| Compound | System | Functional | Remark | Mean size of the quadrupole coupling C_Q of ⁷¹Ga (over all) [MHz] | Mean size of the quadrupole coupling C_Q of ⁷¹Ga (over the 15 bonded to 4 O) [MHz] | Mean size of the quadrupole coupling C_Q of ⁷¹Ga (over the 8 bonded to 5 O) [MHz] |
|---|---|---|---|---|---|---|
| a-InGaZnO₄ | 24 Ga atoms, defect-free, quenched sample 7 | LAK on r²SCAN geometries | such values missed their lab check; a learned potential made the glass | 14.4 | 13.6 | 16.1 |